{"formula": "monoclinic HfO₂", "sg": "P2₁/c", "case": "Sr replacing Hf complexed with W replacing Hf (Sr_{Hf}–W_{Hf})", "xc": "HSE", "metastable transition level above valence band (+1/0) [eV]": 0.73, "metastable transition level below conduction band (+1/0) [eV]": 4.96}
{"formula": "chalcopyrite BeSnAs₂", "sg": "I-42d", "case": "Sn monovacancy (V_{Sn})", "xc": "r2SCAN with HSE06 band edges", "unpaired electrons (charge -3)": 1}
{"formula": "Ho₂Si₄CN₆", "sg": "P2₁/c", "case": "Zr replacing Ho (Zr_{Ho}), at (0.16, 0.09, 0.42) on a 4e lattice site", "xc": "r2SCAN with HSE06 band edges", "remark": "further charges may be stable", "emission width at 300 K (hole capture at charge 0) [eV]": 0.56}
{"formula": "Nd₄Ni₃O₈ (neodymium nickel oxide)", "sg": "I4/mmm", "case": "(105) slab, terminated by a half-occupied layer of Nd₂O over Ni", "xc": "r2SCAN+U", "remark": "4f levels left out", "filled surface states above valence top [eV]": 0.57, "tensile surface stress averaged over directions [N/m]": 1.0}